Computed values

| Crystal | Space group | Theory | Remark | Formation energy [eV/atom] | measured |
|---|---|---|---|---|---|
| SrAu2In | R-3m | LDA | - | -0.57 | - |
| Li2PbGeTeS2Se | Cm | HSE | - | -0.77 | - |
| CaMgTi2O6 | R3 | GGA-PBEsol | - | -3.14 | - |
| B$_7$NP$_6$ | I$\bar{4}$m2, no. 119 | AM05 | doubtful: it includes the strain energy of another functional's geometry | -0.39 | - |
| magnesium orthotitanate | P$\bar{3}$m1, no. 164 | r²SCAN+D3(BJ)-ATM | doubtful: it includes the strain energy of another functional's geometry | -3.08 | Mg2TiO4 (Fd-3m): formation enthalpy -2164 kJ/mol, or -3.2046 eV/atom (298 K) |
| Zn$_2$MgO$_3$ | Immm, no. 71 | MACE-MPA-0 (machine-learned potential) | - | -1.90 | - |
| Co$_2$NbMg | P4/mmm, no. 123 | RPA@PBEsol | doubtful: it includes the strain energy of another functional's geometry | -0.01 | - |
| B2CO | I-42d | GGA-PBEsol | - | -0.94 | - |
| Zn$_2$Ni$_2$Ge | P$\bar{3}$m1, no. 164 | GGA-PBEsol | - | -0.26 | - |
| Sr2CaPt3Si6 | C2/m | AM05 | doubtful: it includes the strain energy of another functional's geometry | -0.75 | - |
| Cu$_5$Ag | Pmmm, no. 47 | WC | doubtful: it includes the strain energy of another functional's geometry | 0.06 | - |
| Ag$_3$TeO$_4$F | P$\bar{4}$3m, no. 215 | r²SCAN | doubtful | -0.66 | - |